PtGe$_{2}$SSe$_{2}$ (space group P3m1) | WC | computed band gap 0.00 eV
CdTiVO$_{4}$ (space group Cm), at the lattice parameters of MnTiVO$_{4}$ | WC | density of states within about 0.2 eV of the Fermi level 0.348 states/eV per atom | spin polarisation near the Fermi level 50.68 % | largest spin moment on one atom 2.023 μB